Computed values

* Zr-Fe compound Zr2Fe (space group I4/mcm): r²SCAN electronic DOS in a window of about ±0.4 eV centered on the Fermi energy 0.973 states/eV per atom
* TiSSe, sheet: GGA-PBE (remark: doubtful) electronic DOS in a window of about ±0.4 eV centered on the Fermi energy 0.231 states/eV per atom